Computed values

Crystal; System; Theory; Remark; Energy relative to the preferred form with site symmetry m [eV]; Mean F nearest-neighbour bond length [Å]; Shortest nearest-neighbour bond length at the fluorine atom [Å]; Longest bond length around F [Å]; Displacement Δr of F relative to the host lattice site [Å]
MgZnO2 (Pmc21) with F replacing 6.25% of the O atoms, i.e. 2.6×10²¹ F atoms per cm³; ordered alloy, periodic array of neutral dopants, site beside 2 Mg and 2 Zn, at the undoped r2SCAN lattice, a competing form, moved to the site beside 2 Mg and 2 Zn, site symmetry m; r2SCAN; not checked against measurements; 0.03; 2.133; 1.980; 2.317; 0.10